According to DFT-PBE, orthorhombic SnGeSi8C10 in No. 21 has a ΔH_mix relative to SnSi4C5 (I-4m2) and GeSi4C5 (I-4m2) of 4.243 meV atom⁻¹.